Simulation summary

When the band of the O-H stretch of weakly hydrogen-bonded OH bonded to Si (the higher in wavenumber of 2 such; 3 modes per cell) at the reacting site before the step O-H* + Si(nPr)(OMe)3 → O-Si(nPr)(OMe)2* + MeOH on α-cristobalite SiO₂(101) with a single-silanol density of 4.9 nm⁻² (1.6 nm² surface cell) is calculated with r²SCAN+rVV10 (remark: such values missed their lab check in r2SCAN+rVV10; rough for a hydrogen-bonded group), the anharmonic wavenumber (Morse estimate) is 3582 cm-1.